DFT results

formula; symmetry; case; functional; remark; result
Si₂Ge≡Ge• centre near the SiO2/relaxed Si0.5Ge0.5(001) interface; -; 0.5 Å into the Si0.5Ge0.5 from interface 2, total charge 0, reaction: Ge• + H2 → Ge-H + H; r2SCAN+rVV10; "one path at one site in one model; the released atom ends up bonded, not free; the reactants have a lower arrangement; the same calculation in HSE06 missed its lab check"; initial-state energy relative to the isolated neutral dangling bond and gas-phase H2 0.62 eV
Sc-doped tetragonal (P42/nmc) Hf0.5Zr0.5O2 with Sc on 12.5% of cation sites and compensating vacancies on 3.12% of O sites; -; Hf14Zr14Sc4O62 SQS supercell, one configuration, matched to the polar phase's (001) plane at -2% biaxial strain, own lowest-energy orientation; r2SCAN meta-GGA; "not checked against measurements; the tetragonal cell is distorted, and is tetragonal only on average"; ε∞ (mean) 4.81
gaseous GaMe(NH2)2; -; name: diamido(methyl)gallium; ωB97M-V without VV10//ωB97X-D3(BJ); -; dipole moment μ 0.16 D
the reaction Ru(cymene)(chd)* → Ru(cyclo[C(C(CH3)2)CHCHC(CH3)CHCH])(chd)* + H* on Ru(0001) precovered with 10.1 H per nm²; -; 1.59 nm² cell, chd: 1,3-cyclohexadiene, cymene: p-cymene; harmonic transition-state theory on r2SCAN+rVV10//rev-vdW-DF2; "the same calculation in rev-vdW-DF2 missed its lab check on clean surfaces' barriers; the search may have missed a lower arrangement of the layer; any barrier to entering the layer is left out; may be too fast, as any rise to the separated fragments isn't counted"; log10 of the probability of reaction per impinging gas molecule at 300 °C, provided the layer does not block it 0.0
a-InGaZnO4 (cooling rate 270 K/ps); -; O atom (bonded to 1 In and 2 Zn at 1.85 to 2.08 Å), quenched, defect-free, sample ID 2; r2SCAN with semicore states; "such values missed their lab check; a learned potential made the glass"; C_Q(¹⁷O) 3.13 MHz
gaseous Ru(CO)2(OH2); -; name: aquadicarbonylruthenium; ωB97M-V//ωB97X-D3(BJ); not checked against measurements; first adiabatic ionization energy 6.58 eV
a-InGaZnO (In:Ga:Zn = 1:3:6); -; "O atom (bonded to 4 Zn; 3.27 Å from the defect) at interstitial H (charge +1; as a hydroxyl; nearest metals Zn at 2.4 Å, Zn at 2.5 Å, Zn at 2.7 Å, Ga at 2.9 Å and In at 2.9 Å)"; LAK on r2SCAN geometries; "such values missed their lab check; a learned potential made the glass"; C_Q(¹⁷O) 0.47 MHz
GaN; P63mc; Y on Ga's site at the I1 stacking fault on (0001), charge 0; r2SCAN meta-GGA; -; "Q_Bader(Y), site nearest the fault plane 1.99 e; dNN(Y), site closest to fault plane 2.177 Å; Q_Bader(Y), far from the fault 2.00 e; shortest interatomic distance to Y at a site far from the fault 2.178 Å; relaxation volume far from the fault 11.5 Å3"
gaseous SiI3N(CH3)2; -; 10 Pa mixed with 100 Pa of N2; unimolecular rate theory on ωB97M-V//PBE0-D3(BJ); this method missed its lab check on main-group rates; "upper-limit log10 k_tot (k_tot in s⁻¹), single-step unimolecular dissociation, all channels, 100 °C -21.6; upper-limit log10 k_tot (k_tot in s⁻¹), single-step unimolecular dissociation, all channels, 200 °C -13.4; upper-limit log10 k_tot (k_tot in s⁻¹), single-step unimolecular dissociation, all channels, 300 °C -8.0; upper-limit log10 k_tot (k_tot in s⁻¹), single-step unimolecular dissociation, all channels, 400 °C -4.2; lower bound on decomposition temperature T_dec, defined by a total one-step unimolecular rate of 0.01 s⁻¹ 480 °C"
MoH2 adsorbed on Mo(111); -; -; rev-vdW-DF2; -; "shortest Mo_ads–Mo_surf distance 2.42 Å; shortest interfacial H–Mo bond, adsorbate H to surface Mo 1.91 Å; length of the longest Mo-H bond within the adsorbed species 1.98 Å"
the aqueous reaction SiH2F(GeH3) + H2O2 → SiH2F(OGeH3) + H2O; -; undissociated molecules at 1 mol/L in pure water, no explicit solvent; ωB97M-V/SMD//B3LYP-D4; checked against only a few measurements; "reaction free energy at 25 °C -464.9 kJ/mol; Eel(products) − Eel(reactants) -480.2 kJ/mol"
tantalum nitride; P-6m2, hexagonal; WC structure, under uniaxial tensile stress along [0001]; r2SCAN meta-GGA; past the first instability in r2SCAN; "minimum phonon frequency over q-points commensurate with a small supercell at a tensile strain of 17.5% (excluding acoustic modes at Γ, imaginary given as negative) -6.40 THz; minimum phonon frequency over q-points commensurate with a small supercell at a tensile strain of 27.5% (excluding acoustic modes at Γ, imaginary given as negative) -14.30 THz"
aluminum nitride; -; (V_{N} + Zn_{Al}) complex, most favourable atomic arrangement for each defect charge; HSE06 hybrid DFT; not checked against measurements; "change in defect formation energy at -1.5% volumetric strain under hydrostatic deformation, charge state +1, Fermi level at the VBM 109 meV; change in defect formation energy at +1.5% volumetric strain under hydrostatic deformation, charge state +1, Fermi level at the VBM -117 meV; change in defect formation energy at -2% biaxial strain in the (001) plane for charge state +1, with the Fermi level at the VBM -13 meV; change in defect formation energy at +2% biaxial strain in the (001) plane for charge state +1, with the Fermi level at the VBM -89 meV; formation energy at -1% strain under [100] uniaxial stress relative to the unstrained crystal, charge state +1, energetically most favourable orientation, Fermi level at the valence band maximum -6 meV; formation energy at +1% strain under [100] uniaxial stress relative to the unstrained crystal, charge state +1, energetically most favourable orientation, Fermi level at the valence band maximum -16 meV"
tungsten trioxide; P21/c, monoclinic; N_{i} defect; DD-RSH-CAM; -; "minimum N–O interatomic distance in charge state +3 1.20 Å; minimum N–O interatomic distance in charge state +1 1.16 Å; minimum N–O interatomic distance in charge state 0 1.26 Å"
polar orthorhombic (Pca21) HfO2 with Ti on 6.25% of the cation sites; -; (111) film at 0% biaxial strain, one quasi-random Hf30Ti2O64 cell, uniform polarization reversal with oxygen crossing the cation planes, through Pbcm; DFT-LDA; "the same calculation in r2SCAN+rVV10 missed its lab check; real films switch at far lower fields"; "intrinsic switching field from the maximum slope of the energy path, forward 18.2 MV/cm; intrinsic switching field from the maximum slope of the energy path, backward 18.8 MV/cm"
elementary step Al(CH3)BrCl* → Al(CH3)Cl* + Br* at the Al/Sc-terminated (111) surface of Al3Sc; -; -; RPBE//rev-vdW-DF2; -; "barrier height from the adsorbed reactant to the transition state 0.10 eV; saddle-point energy with respect to the gaseous reactant -0.81 eV"
substrate-free Hf0.5Zr0.5O2 film 8 cation layers thick, cut parallel to the (112) plane of the tetragonal P42/nmc crystal; -; orientation referred to a 3.6 Å × 3.6 Å × 5.2 Å cell, cation planes alternately Hf and Zr, peroxide formed by adding 1 O per 37 Å² to each face; LDA on r2SCAN+rVV10 geometries; not checked against measurements; "surface formation energy (mean of both faces, relative to the crystal and free O2 at 0 K) 1.48 J m⁻²; excess energy over the bulk monoclinic (P21/c) polymorph and free O2 molecules at 0 K 508.7 meV per cation; energy of the parent bulk crystal relative to the bulk monoclinic (P21/c) phase 84.7 meV per cation; abs. face-to-face vacuum-level offset 0.00 eV"
the reaction Co(CH3N(CH2)CH2CH2N(CH3)CH3)* → Co* + CH3N(CH2)CH2CH2N(CH3)CH3* on Si-terminated CoSi2(111); -; -; r2SCAN+rVV10//rev-vdW-DF2; this method puts whole depositions too far uphill; ΔE of reaction with adsorbates at infinite separation 0.03 eV
interstitial O in amorphous In-Ga-Zn oxide (In:Ga:Zn = 5:1:3); -; at a site where it rests at charge 0 as a peroxide ion, with O bonded to Zn at 1.97 Å, In at 2.35 Å, and O bonded to In at 2.11 Å, In at 2.16 Å; HSE06 hybrid DFT; "a learned potential made the glass; not checked against measurements, and a related check on crystals missed; the RPA puts such levels lower in energy; one site in one model"; (0/-2) thermodynamic transition level below the conduction band edge 0.56 eV
tungsten disilicide; I4/mmm, tetragonal; In_{W} defect; optB86b-vdW on r2SCAN geometries; "not checked against measurements; may not be converged with the cell's size"; heat of solution of indium (references: bulk In and bulk W) 5.14 eV
water attack on the SiN_x model cluster Si(OH)3-N(SiH3)2 in the aqueous phase with rupture of the Si–N bond; -; 3 additional explicit water molecules, pure water, associative mechanism; r2SCAN-D4/SMD//B3LYP-D4; "this method missed its lab check; in ωB97M-V/SMD it lies below a neighboring minimum, so is no barrier from that side"; Gibbs free energy of the first transition state (Si-O bond formation and 2 H transfers) relative to the separated reactants at 25 °C 78.0 kJ/mol
copper disulfide; Pa-3, cubic; r2SCAN-relaxed structure; LAK + Boltzmann transport with a constant relaxation time; the same calculation in r2SCAN missed its lab check on Hall coefficients for a constant mean free path; ordinary RH (295 K, B → 0) 2.80 ×10⁻¹⁰ m³/C
AlMe2Cl adsorbed on amorphous HfO2 with 6.7 F per nm²; -; molecular adsorption, coverage 0.84 nm⁻²; rev-vdW-DF2//r2SCAN+rVV10; "not checked against measurements; one small patch, and a learned potential made the glass; the surface is metastable, as it has a lower form"; adsorption energy relative to half a free dimethylaluminum chloride molecule, [AlMe2Cl]2 -1.04 eV
HCOOH* → COOH* + H* on Ni(111); -; -; RPBE//rev-vdW-DF2; -; "barrier height from the adsorbed reactant to the transition state 0.72 eV; saddle-point energy with respect to the gaseous reactant 0.67 eV"
NiAl; Pm-3m; randomly placed Ni vacancies, 2.8 per 100 lattice sites, or 6% of the Ni sites; r2SCAN on PBEsol geometries; -; g(EF), electronic density of states per atom at the Fermi level 0.38 states/(eV atom)
gas-phase dissociation Mg(NH2)(NEt2) → Mg(NH2) + NEt2; -; -; B2GP-PLYP-D3(BJ)//ωB97X-D3(BJ); not checked against measurements; D_0 3.04 eV
Co4SnSb12; Im-3; r2SCAN structure; r2SCAN + spin-orbit coupling; -; "ballistic-limit conductance per cross-sectional area, current crossing the (001) plane 0.219 ×10¹⁵ S/m²; ballistic-limit conductance per cross-sectional area, current crossing the (110) plane 0.239 ×10¹⁵ S/m²; ballistic-limit conductance per cross-sectional area, current crossing the (111) plane 0.245 ×10¹⁵ S/m²"
cubic diamond (Fd-3m) with 1.56% substitution of C by N (dopant density 2.8×10²¹ cm⁻³); -; neutral dopants in a periodic supercell, lattice constants fixed at the undoped r2SCAN values, 3m site symmetry, without SOC; HSE06 on r2SCAN geometries; not checked against measurements; "theoretical mean in-gap impurity-band position ⟨EIB⟩ − E_VBM (minority spin) 5.01 eV; theoretical lower edge of the minority-spin impurity band in the gap relative to the VBM 4.44 eV; theoretical upper edge of the minority-spin impurity band in the gap, measured from the valence band maximum 5.29 eV; occupancy of the minority-spin in-gap impurity band 0.0 %; fraction of the minority-spin in-gap impurity band localized on N 19 %; proportion of the impurity-induced minority-spin gap states on the nitrogen atom's nearest neighbours 43 %"
substitutional Y on the Hf site with a paired O vacancy at the 180° domain boundary on the (010) plane in polar Pca2₁ HfO2; -; with the tetragonal pattern reversed and the polar layers in register, which is locally Pbca, charge +1, defect at (0, 0, 0) and (0.25, -0.25, -0.25) of the non-polar parent's cell, 3-fold O site, one defect per 53 Å² of wall, wall moving with oxygen staying in its cation tetrahedron; PBEsol on r2SCAN+rVV10 geometries; not checked against measurements; total barrier to moving the same area of domain wall with no defect present 1.937 eV
gas-phase reaction InCl2(OCH2CF3) → InCl2 + OCH2CF3; -; -; ωB97M-V//PBE0-D3(BJ); not checked against measurements; "bond dissociation enthalpy at 298 K 304.7 kJ/mol; free energy change ΔG for the reaction at 298 K, 1 bar 249 kJ/mol; free energy change ΔG for the reaction at 500 K, 1 bar 208 kJ/mol; free energy change ΔG for the reaction at 700 K, 1 bar 167 kJ/mol"
clean (001)-oriented C54 TiSi2 surface; -; "surface Ti atom (bonded to 8 Si, and to C of the adsorbate; level with the adsorbate-free surface's top heavy atom; one of 2 alike) beside intact adsorbed C2H4, surface coverage 0.64 nm⁻²"; r2SCAN+rVV10; "the thin slab distorts; the surface is metastable, as it has a lower form"; "shortest Ti-Si bond distance 2.53 Å; length of the longest titanium–silicon bond 3.05 Å; surface–adsorbate Ti–C bond length 2.75 Å"
amorphous In-Ga oxide (In:Ga = 1:5); -; Ga atom (bonded to 4 O at 1.81 to 1.89 Å) (the higher in coupling of 2 such), defect-free, quenched sample 2; HSE06 on r2SCAN geometries; "such values missed their lab check; a learned potential made the glass"; NQCC C_Q for Ga-71 19.2 MHz